DFT results

## Mg₂ScCr₃S₈ in R3̄m
DFT-r2SCAN results
electron occupation of the 3d subshell per scandium atom: 1.6
electron occupation of the 3d subshell per chromium atom: 4.6
occupied Cr 3d band centre relative to the VBM: -1.84 eV
electron occupation of the 3p subshell per sulfur atom: 4.9
occupied S 3p band centre relative to the VBM: -2.44 eV

## cadmium indium selenide in I4̄2m
r2SCAN+rVV10 results
EFG Vzz (Cd): 0.66 ×10²¹ V/m²
cadmium electric field gradient (EFG) asymmetry parameter: 0.00
EFG Vzz (In): -0.49 ×10²¹ V/m²
indium electric field gradient (EFG) asymmetry parameter: 0.00
absolute value of the nuclear quadrupole coupling constant of indium: 9.12 MHz
highest zero-field quadrupole resonance frequency of the In nuclei: 1.52 MHz

## Cs₂NpBr₆ in Fm3̄m
r2SCAN+rVV10 results
formation energy from the elements: -1.94 eV/atom
measured: formation enthalpy -1682.3 kJ/mol (298.15 K)

## Fe₂NiIr in I4/mmm
DFT-r2SCAN results
bare plasma frequency ωpl: 4.27 eV
√⟨v_F²⟩: 3.79 ×10⁵ m/s
interconnect figure of merit ρλ: 10.7 ×10⁻¹⁶ Ω m²
smallest intraband plasma frequency: 3.42 eV
maximum plasma energy ħω_p: 5.58 eV
product of resistivity and electron mean free path along the most favourable axis: 6.30 ×10⁻¹⁶ Ω m²

## Co₂HfGe in Fm3̄m
DFT-r2SCAN results
electronic density of states at the Fermi level N(EF): 0.17 per eV per atom

## VFeRh2 in P4/mmm
DFT-r2SCAN results
ε″ (interband, 0.5 eV): 39
ε″ (interband, 0.75 eV): 32
ε″ (interband, 1 eV): 27
ε″ (interband, 1.25 eV): 33
ε″ (interband, 1.5 eV): 38
ε″ (interband, 2 eV): 48

## FeSn2F11 in Ibam
r2SCAN+U results
electron occupation of the 2p subshell per fluorine atom: 5.6
occupied F 2p band centre relative to the VBM: -1.96 eV

## Hf₂Au₆In in C2/m
DFT-r2SCAN results
N(EF) with SOC: 0.24 per eV per atom